zinc monoxide (space group P6_3mc), wurtzite structure, in uniaxial strain normal to (10-10), lateral lattice held / DFT-r2SCAN (remark: not checked against measurements) / theoretical strength σ_th without Poisson contraction (uniaxial strain, first Cauchy stress peak): 25.8 GPa / engineering tensile strain at peak stress: 16.5 % / ideal strength σ_max normalised to the longitudinal elastic modulus: 0.122